formula & symmetry & case & theory & remark & result \\
\hline
Sc$_{6}$Se$_{2}$Te$_{3}$S & C2 & - & DFT (r2SCAN) & - & crystallographic density D$_{x}$ 5.125 g cm⁻³; average nearest-neighbor distance 2.625 Å; cell parameter a 6.968 Å; cell parameter along the b axis 11.99 Å; c lattice constant 6.922 Å; conventional-cell β 109.2 ° \\
Cs2Pb2STe2 & C2/m & neutral Pb-on-S antisite, 28-atom cell, from the pure elements & PET-OMat-S (machine-learned potential) & - & defect formation energy 3.2 eV \\
Ru4Au5 & I4/mmm & - & HSEsol & - & atomic volume 15 Å3/atom \\
BaMn$_{2}$Bi$_{2}$ & I4/mmm & $\mathrm{Se_{Bi}}$ center, substituted fraction x = 1/10 & hybrid DFT (HSE06) & not the ground state & total spin magnetic moment of the cell 48.38 μB; largest local spin magnetic moment μ$_{spin}$ 4.478 μB \\
Ba2Cu2PAs & Amm2 & - & DFT-PBEsol & - & cell parameter a 9.166 Å; cell parameter along the b axis 4.219 Å; c lattice constant 7.319 Å; crystallographic density D$_{x}$ 5.957 g cm⁻³; average nearest-neighbor distance 2.729 Å; average distance from As to its 3 nearest neighbors 2.438 Å \\
Ca2Hf3O8 & C2/m & - & DFT-PBEsol & - & E$_{form}$ -3.5 eV per atom \\
Sr$_{2}$PdIn$_{2}$ (001) & C2/m & 11.0 Å thin film & HSEsol & - & calculated band gap 0.0 eV \\
Y$_{2}$PdGe (010) & Amm2 & 11.6 Å thin film & r2SCAN+SOC & - & calculated band gap 0.0 eV \\
LaYS$_{3}$ & P2$_{1}$/m & - & DFT (r2SCAN) & - & atomic volume 25 Å3/atom \\
Ti$_{2}$Pd$_{2}$GaBi (110) & I$\bar{4}$2d & 8.6 Å thin film & optB88-vdW & - & calculated band gap 0.0 eV \\
BaZnP & C2/m & (110) surface, 11.7 Å film & BEEF-vdW & - & ionization energy 3.0 eV \\
Sr$_{6}$N$_{2}$BiSb & Fm$\bar{3}$m & - & SCAN & - & atomic volume 28 Å3/atom \\